We ran r2SCAN with HSE06 band edges on a Ba atom occupying a Hf lattice site in hafnium dioxide (P4_2/nmc) (remark: the carriers may be the host's own; the host's gap may be too narrow; the carriers probably lie mostly on the host's atoms) and found that its (0/2−) defect level above the top of the valence band is 1.66 eV and its (0/2−) defect level below the bottom of the conduction band is 4.71 eV.
When Ag on C's site in C (Fd-3m) (net spin 2 μB at charge -1 and 1 μB at charge -2) is calculated with DD-r2SCAN (remark: the spin is unsure), the (−/2−) defect level above the top of the valence band is 4.58 eV and the (−/2−) defect level below the bottom of the conduction band is 1.01 eV.
When an Au atom occupying a Sb lattice site in stibnite (antimony(III) sulfide) (Wyckoff position 4c, coordinated by 6 S at an average distance of 2.84 Å) is calculated with r2SCAN+rVV10 with HSE06 band edges (remark: spin-orbit coupling matters here, and is left out; less sure for a partly filled d or f shell; a charge may not be stable), the (2+/0) defect level above the top of the valence band is 0.26 eV and the (2+/0) defect level below the bottom of the conduction band is 1.57 eV.
We ran r2SCAN with HSE06 band edges on a Sn atom occupying a C lattice site in silicon carbodiimide nitride (Aea2) (remark: the host's gap may be too narrow) and found that its (0/−) defect level above the top of the valence band is 2.77 eV, its (0/−) defect level below the bottom of the conduction band is 3.01 eV, its (−/2−) defect level above the top of the valence band is 3.52 eV and its (−/2−) defect level below the bottom of the conduction band is 2.25 eV.
We ran HSE06 on a Si antisite on the Hf site next to a vacancy on the Hf sublattice in hafnium orthosilicate (I4_1/amd) (lowest-energy configuration for each charge state) (remark: not checked against measurements) and found that its (−/2−) defect level above the top of the valence band is 1.49 eV, its pressure coefficient of the (-1/-2) transition level relative to the valence band maximum is 13 meV/GPa and its linear pressure coefficient of E_CBM − ε(-1/-2) is 12 meV/GPa.
When a Ca atom occupying a Ga lattice site next to a Li atom occupying a Ga lattice site in β-gallia (lowest-energy configuration for each charge state) is calculated with HSE06 (remark: not checked against measurements), the (0/−) defect level above the top of the valence band is 1.65 eV, the pressure coefficient of the (0/-1) transition level relative to the valence band maximum is -16 meV/GPa and the linear pressure coefficient of E_CBM − ε(0/-1) is 62 meV/GPa.
When a Ce atom occupying a Hf lattice site in ordered Hf0.5Zr0.5O2 (P2_1) (ordered alloy) is calculated with HSE06 (remark: less sure for a partly filled d or f shell; the host's gap may be too narrow; not checked against measurements), the (0/−) defect level above the top of the valence band is 3.47 eV and the (0/−) defect level below the bottom of the conduction band is 2.26 eV.
We ran r2SCAN on an Ir atom dissolved interstitially in amorphous Ta2O5 (ground-state site in each structural model, averaged over models) (remark: not checked against measurements; a learned potential made the glass) and found that its (3+/2+) defect level above the top of the valence band is 1.94 eV, its (2+/+) defect level above the top of the valence band is 1.95 eV and its (+/−) defect level above the top of the valence band is 2.65 eV.